Calculated properties

clean (11̄02)-oriented α-Al₂O₃ surface, surface Al atom (bonded to 5 O, and to O of the adsorbate; 0.2 Å below the adsorbate-free surface's top heavy atom; Al-O 1.78 to 2.03 Å, Al-adsorbate O 1.81 Å) beside reacted acetylacetone (enol) (split into C5H7O2 (on Al) and H (on O)), coverage 0.82 per nm²; r2SCAN ΔSCF on r2SCAN+rVV10 geometries (remark: its calibration, in a metal, may not carry over; other products may be lower); Al 2p3/2 BE (vs. E_vac of the adsorbate-free surface, one-point calibration to experiment) 79.49 eV
F/AlN(0001) at θ = 0.75 F per surface Al, surface Al atom (bonded to F and 3 N; 1.7 Å below the adsorbate-free surface's top heavy atom; one of 3 alike) beside intact adsorbed AlMe3, coverage 1.00 per nm²; r2SCAN ΔSCF on r2SCAN+rVV10 geometries (remark: its lab check passed, but had no case like this; the slab has an unscreened polarization field; the slab's own field lowers the top's lines by roughly 0.55 eV against the substrate's; its calibration, in a metal, may not carry over; a bond of the surface opens); Al 2p3/2 BE (vs. E_vac of the adsorbate-free surface, one-point calibration to experiment) 79.73 eV
clean Al(111) surface, surface Al atom (bonded to 2 Al, and to 3 F and Cl of the adsorbate; 1.9 Å above the adsorbate-free surface's top heavy atom) beside reacted ClF3 (split into Cl (on Al) and 3 × F (on Al)), coverage 0.91 per nm²; RPBE ΔSCF on r2SCAN+rVV10 geometries (remark: its lab check passed, but had no case like this; other products may be lower); Al 2p3/2 core-level binding energy (CLBE, Fermi-level reference, aligned to one measured peak) 74.42 eV; Al 2p3/2 binding energy shift relative to the substrate peak 1.78 eV